Calculated properties

Task: estimate the DFT-PBE result for HfZrTi3MoN6 in Cm (remark: doubtful: it includes the strain energy of another functional's geometry).
Answer: mixing enthalpy with respect to Cm Hf2Ti3MoN6 and Cm Zr2Ti3MoN6 -0.903 meV/atom